Calculated properties

Formula  Space group  System  Functional  Result
A15 W3Si  Pm-3n  Ge substituting for Si, 12.5% Ge  DFT (PBEsol)  DOS near EF (about ±0.4 eV) 0.438 states/eV per atom
Pt8In2P  Cmmm, #65  Cd_In, sublattice concentration 1/6  DFT (r2SCAN)  DOS near EF (about ±0.4 eV) 0.486 states/eV per atom
ZrTiCu2Si4  P4mm, #99  neutral Cu_Zr, cell size N_atoms = 32  DFT (LDA)  DOS near EF (about ±0.4 eV) 0.372 states/eV per atom
Ru4Zn2GaGe  P4/mmm  neutral Zn vacancy (site 1 of 2), 32-atom cell  r2SCAN+SOC  DOS near EF (about ±0.4 eV) 1.047 states/eV per atom
alpha-Cu3V2O8  P-1, #2  P_V, sublattice concentration 1/4  DFT (PBEsol)  DOS near EF (about ±0.4 eV) 0.256 states/eV per atom; DOS spin polarization near EF -22.43 %; cell spin magnetic moment 3.905 μ_B; highest spin magnetic moment among all atomic sites 0.588 μ_B
CaAuZn2Ga  Fmm2  -  DFT (PBEsol)  DOS near EF (about ±0.4 eV) 0.444 states/eV per atom; shear modulus (VRH average) 17.69 GPa; isotropic Young's modulus in the Voigt–Reuss–Hill (VRH) scheme 49.11 GPa; Hill-averaged Poisson ratio 0.388; longitudinal acoustic velocity (polycrystalline average) 3.565 km/s; polycrystalline shear wave velocity 1.523 km/s
TiMo3Se2Te6  P3m1, #156  neutral V_Te (site 3 of 6), cell size N_atoms = 36  r2SCAN+SOC  DOS near EF (about ±0.4 eV) 0.326 states/eV per atom
IrO2  P42/mnm, #136  Zn_Ir, sublattice concentration 1/8  DFT (LDA)  DOS near EF (about ±0.4 eV) 0.480 states/eV per atom
MgNi2Si2  I4/mmm  In substituting for Si, 1 in 10  optB88-vdW  DOS near EF (about ±0.4 eV) 0.485 states/eV per atom
Mg3Pd  P63cm, #185  neutral O_i, cell size N_atoms = 24  DFT (r2SCAN)  DOS near EF (about ±0.4 eV) 0.365 states/eV per atom
La4Ge2As  I-42d, #122  -  HISS  DOS near EF (about ±0.4 eV) 0.633 states/eV per atom
Ca3YAu4  Im-3m, #229  neutral Au_Ca, cell size N_atoms = 32  BEEF-vdW  DOS near EF (about ±0.4 eV) 0.635 states/eV per atom